Calculated properties

## Ru2TaTi in Fm-3m, #225, (1 1 0) surface, 4.4 Å slab
PET-OMat-S (machine-learned potential) results
surface energy γ: 2.14 J m-2

## rock-salt cadmium(II) telluride
PBE results
remark: doubtful
average DOS within approximately ±0.4 eV of the Fermi level: 0.346 states/eV per atom

## 3R-MoSSe in R3m, sheet, 2 layers
PBE+D3(BJ) results
remark: doubtful
electron effective mass: 0.55 m_0

## LiGaO2 in P4/mmm, (110) surface, 6.4 Å film
PBE results
surface energy γ: 0.41 J m-2

## HfTiTa2Si8 in Pm, neutral Ta-on-Si antisite (site 3 of 8), 24-atom cell
r2SCAN results
average outward displacement of the defect's nearest neighbors: 0.089 Å
maximum change in position of a host atom: 0.240 Å

## ZnCdSeTe in P3m1, #156, (11-20) surface, 8.7 Å slab
PBE results
ionisation energy: 5.48 eV

## Mg7SiN6 in Ibam, #72
PET-OMAD-S (machine-learned potential) results
average volume per atom: 11.4 Å3/atom

## AlGa2Li3S5O in Cm, #8
PBE+D3(BJ) results
calculated bandgap energy: 1.66 eV

## SnNbS4 in P3m1, #156, neutral S interstitial (S_i), 24-atom supercell
PBE+D3(BJ) results
average DOS within approximately ±0.4 eV of the Fermi level: 0.269 states/eV per atom

## VAlSe2S2 in Pm, #6, isolated sheet, 1L nanosheet
PBE+D3(BJ) results
remark: doubtful
work function φ: 5.63 eV

## MoHfN2 in P-6m2, #187, (11-20) surface, 6.0 Å slab
PBEsol results
⟨d_NN⟩: 2.063 Å
distance between the top and bottom atomic planes of the slab: 4.513 Å
smallest interatomic separation: 1.996 Å

## 3R-YCuO2, (11-20) surface, 3.5 Å slab
PBEsol results
electron affinity χ: 2.34 eV

## layered LiCoO2 in R-3m, neutral O vacancy, 28-atom cell
r2SCANh results
calculated widest gap in the density of states around E_F: 2.483 eV
calculated HOMO-LUMO gap: 2.483 eV

## ilmenite zinc tin trioxide, (0001) surface, 9.5 Å slab
PBE results
surface energy γ: 0.34 J m-2

## SnGeSeTe in Pm, #6, isolated sheet, 1L nanosheet
r2SCAN+rVV10 results
remark: doubtful
ionisation energy: 4.22 eV

## AgCu2Sn2 in C2/m, (100) surface, 3.9 Å film
PET-OMAD-S (machine-learned potential) results
surface energy γ: 0.76 J m-2